Calculated properties

amorphous HfO2 film surface with an areal OH density of 6.7/nm², reaction O-H* + Ru(tmm)(CO)3 → O-Ru(CO)3(tmm·H)* (Ru(tmm)(CO)3 = tricarbonyl(trimethylenemethane)ruthenium) at a full inhibitor layer of acetylacetone (enol) (bound by Hacac + OH* → C5H7O2* + H2O; 3.3 per nm²), 1.19 nm² surface unit cell by optB88-vdW//r2SCAN+rVV10 (remark: not checked against measurements; a higher saddle may lie on the way; a surface atom is drawn up, over an unknown barrier; an unconfirmed saddle; one patch of a glass that a learned potential made) → transition-state energy referenced to the reactants at infinite separation 2.05 eV, ETS − EIS, with the adsorbed state as initial state (IS) 2.77 eV, ETS(inhibited) − ETS(uninhibited), each at its best site 1.79 eV